Simulation summary

Crystal, Space group, System, Functional, Remark, Result
monoclinic ZrO₂, "P2₁/c, #14", "substitutional Ge impurity at the Zr site complexed with a substitutional Ta impurity at the Zr site, charge 0, spin 1/2, about C1 symmetry, nucleus: O with 1 Ge at 1.84 Å and 2 Zr at 2.07 to 2.17 Å, 1.84 Å from the atom with the most spin", r²SCAN on HSE06 geometries, this charge is never the stable one, ¹⁷O quadrupolar coupling constant CQ -3.75 MHz; Voronoi atomic spin population ρ 0.080 electrons
rutile TiO2, P42/mnm, "Al on Ti's site next to Mg on Ti's site, charge 0, spin 1/2, about C1 symmetry, nucleus: O with 1 O at 1.33 Å, 1 Al at 1.94 Å, 1 Mg at 2.29 Å and 1 Ti at 2.63 Å, 1.33 Å from the atom with the most spin", HSE06, "a lower, rearranged state exists; the sign means little, as η is near 1", ¹⁷O quadrupolar coupling constant CQ -14.9 MHz; quadrupole asymmetry parameter 0.90